DFT results

When Y at the La position (Y_La) (next to 2 Si and 4 Te) in tetragonal La5SiTe4 (#87) (1 out of 20) is calculated with LDA, the density of states within about 0.4 eV of the Fermi level is 0.497 states/eV per atom.

We ran r2SCAN+D3(BJ) on As at the S position (As_S) (site 2 of 2) in triclinic In2Ga2SSe3 (#1) (1 out of 4) (remark: doubtful: the moment doesn't fit the electron count, so bands are partly filled on this k-mesh) and found that its theoretical widest gap near the Fermi level is 0.694 eV and its theoretical gap between filled and empty levels is 0.000 eV.